Computed values

## ZrAgGa₂ [#123], at 3 GPa
PET-OMAD-S (machine-learned potential) results
mean atomic volume: 16.6 Å^3/atom

## Cd₃Se₂Te [#156], +1.5% biaxial strain in the (0001) plane
DFT-PBEsol results
energy relative to the unstrained structure: 3.215 meV/atom
half-trace of the in-plane stress tensor (compression negative): 1.129 GPa